Simulation summary

DFT-r2SCAN gives Ni2AlSi [Fm-3m] a minimum over directions of the r2SCAN phonon-limited resistivity ρ at room temperature of 9.53 micro-ohm cm, a r2SCAN electrical resistivity anisotropy ratio (max/min) of 1, a ρph(77 K) from Ziman's formula with r2SCAN of 1.44 micro-ohm cm, a phonon-limited (1/ρ)(dρ/dT) at room temperature from r2SCAN of 0.37 % per K, a Drude mean free time of electrons at room temperature from the r2SCAN functional of 11.2 fs and an intraband plasma energy at the r2SCAN level of 6.78 eV.
DFT-r2SCAN predicts that Li2Si [R-3m] has a minimum over directions of the r2SCAN phonon-limited resistivity ρ at room temperature of 13.49 micro-ohm cm.
DFT-r2SCAN predicts that ThSbAs [I4/mmm] has a minimum over directions of the r2SCAN phonon-limited resistivity ρ at room temperature of 14.71 micro-ohm cm, a r2SCAN electrical resistivity anisotropy ratio (max/min) of 1.74, a ρph(77 K) from Ziman's formula with r2SCAN of 3.26 micro-ohm cm, a phonon-limited (1/ρ)(dρ/dT) at room temperature from r2SCAN of 0.35 % per K, a Drude transport lifetime τtr at room temperature of 11.3 fs and an intraband plasma energy at the r2SCAN level of 5.02 eV.
DFT-r2SCAN gives La3AlBr3 [Pm-3m] a minimum over directions of the r2SCAN phonon-limited resistivity ρ at room temperature of 31.73 micro-ohm cm, a r2SCAN electrical resistivity anisotropy ratio (max/min) of 1, a ρph(77 K) from Ziman's formula with r2SCAN of 5.44 micro-ohm cm, a phonon-limited (1/ρ)(dρ/dT) at room temperature from r2SCAN of 0.36 % per K, a Drude mean free time of electrons at room temperature from the r2SCAN functional of 27.5 fs and an intraband plasma energy at the r2SCAN level of 2.37 eV.